Simulation summary

## CuAg4In in P4/mmm
r²SCAN results
R(450 nm): 71 %
R(550 nm): 74 %
R(633 nm): 74 %
R(650 nm): 76 %

## LuNiAl4 in Cmcm
r²SCAN results
R(450 nm): 60 %
R(550 nm): 59 %
R(633 nm): 58 %
R(650 nm): 58 %

## SrCaAu4Zn2 in R-3m
r²SCAN results
R(450 nm): 60 %
R(550 nm): 66 %
R(633 nm): 71 %
R(650 nm): 71 %

## La2Rh5As2 in P4/mmm
r²SCAN results
R(450 nm): 45 %
R(550 nm): 52 %
R(633 nm): 57 %
R(650 nm): 58 %

## Sr2Ca2Pt3 in R-3m
r²SCAN results
R(450 nm): 54 %
R(550 nm): 53 %
R(633 nm): 49 %
R(650 nm): 49 %

## MoRh4Pt3 in I4/mmm
r²SCAN results
R(450 nm): 71 %
R(550 nm): 74 %
R(633 nm): 77 %
R(650 nm): 77 %

## KLiLaTe4 in P4/nmm
r2SCAN+rVV10 results
R(450 nm): 20 %
R(550 nm): 18 %
R(633 nm): 53 %
R(650 nm): 54 %

## Y6AlS5 in C2/m
r²SCAN results
R(450 nm): 35 %
R(550 nm): 38 %
R(633 nm): 42 %
R(650 nm): 43 %

## Sc4MgAgAl2 in R-3m
r²SCAN results
R(450 nm): 50 %
R(550 nm): 55 %
R(633 nm): 55 %
R(650 nm): 55 %

## Bi2Cu2ScO4Te2 in I4/mmm
r2SCAN+rVV10 results
R(450 nm): 33 %
R(550 nm): 27 %
R(633 nm): 23 %
R(650 nm): 21 %

## LaYAu3 in Cmcm
r²SCAN results
R(450 nm): 44 %
R(550 nm): 54 %
R(633 nm): 62 %
R(650 nm): 64 %

## Y2C2Te in C2/c
r²SCAN results
R(450 nm): 28 %
R(550 nm): 30 %
R(633 nm): 37 %
R(650 nm): 39 %

## zirconium in P6_3/mmc
r²SCAN results
R(450 nm): 57 %
R(550 nm): 57 %
R(633 nm): 57 %
R(650 nm): 57 %

## RhAuSn4 in P4/mmm
r²SCAN results
R(450 nm): 54 %
R(550 nm): 64 %
R(633 nm): 63 %
R(650 nm): 63 %

## Ca2Pd7ZnP3 in I-4m2
r²SCAN results
R(450 nm): 49 %
R(550 nm): 55 %
R(633 nm): 48 %
R(650 nm): 49 %

## Ba2Au4Sn3Sb in P-4m2
r²SCAN results
R(450 nm): 49 %
R(550 nm): 50 %
R(633 nm): 52 %
R(650 nm): 53 %

## Hf2Ir5GaB2 in P4/mbm
r²SCAN results
R(450 nm): 45 %
R(550 nm): 46 %
R(633 nm): 49 %
R(650 nm): 51 %

## ZrNiBN in P4/nmm
r²SCAN results
R(450 nm): 38 %
R(550 nm): 44 %
R(633 nm): 52 %
R(650 nm): 53 %

## WPt6Ag in P4/mmm
r²SCAN results
R(450 nm): 69 %
R(550 nm): 69 %
R(633 nm): 70 %
R(650 nm): 70 %

## Y6Pt2Te3Se in C2/m
r2SCAN+rVV10 results
R(450 nm): 34 %
R(550 nm): 29 %
R(633 nm): 24 %
R(650 nm): 23 %

## Ti2W in P-3m1
r²SCAN results
R(450 nm): 45 %
R(550 nm): 48 %
R(633 nm): 54 %
R(650 nm): 56 %

## LaRuIn4 in Cmcm
r²SCAN results
R(450 nm): 53 %
R(550 nm): 58 %
R(633 nm): 58 %
R(650 nm): 58 %

## MgAgZnAl in F-43m
r²SCAN results
R(450 nm): 84 %
R(550 nm): 85 %
R(633 nm): 85 %
R(650 nm): 85 %

## Sr2PdCuGa4 in Amm2
r²SCAN results
R(450 nm): 47 %
R(550 nm): 46 %
R(633 nm): 55 %
R(650 nm): 57 %

## Ba2MgIn2Bi4 in C2/m
r2SCAN+rVV10 results
R(450 nm): 47 %
R(550 nm): 49 %
R(633 nm): 47 %
R(650 nm): 47 %

## CaNiRhSi2 in I-4m2
r²SCAN results
R(450 nm): 42 %
R(550 nm): 45 %
R(633 nm): 53 %
R(650 nm): 54 %

## V4MnGa in P4/mmm
r²SCAN results
R(450 nm): 54 %
R(550 nm): 54 %
R(633 nm): 54 %
R(650 nm): 54 %

## La3Ag2Al in P4/mmm
r²SCAN results
R(450 nm): 53 %
R(550 nm): 55 %
R(633 nm): 59 %
R(650 nm): 60 %

## AgBiSn2Se4 in P2/m
r2SCAN+rVV10 results
R(450 nm): 54 %
R(550 nm): 57 %
R(633 nm): 60 %
R(650 nm): 61 %

## Zr2Ag3In3 in Pmmm
r²SCAN results
R(450 nm): 44 %
R(550 nm): 44 %
R(633 nm): 43 %
R(650 nm): 43 %

## SrNi2P2 in I4/mmm
r²SCAN results
R(450 nm): 30 %
R(550 nm): 39 %
R(633 nm): 52 %
R(650 nm): 55 %

## Hf3TiSi4 in Pm
r²SCAN results
R(450 nm): 44 %
R(550 nm): 47 %
R(633 nm): 52 %
R(650 nm): 53 %